Calculated properties

KGeAs [R3m] was studied in r2SCAN+rVV10, where its mean atomic volume equals 26.9 Å3/atom.

Within r2SCAN, RhBaH3 [Pm-3m, cubic] is found to have a formation energy of -0.52 eV per atom.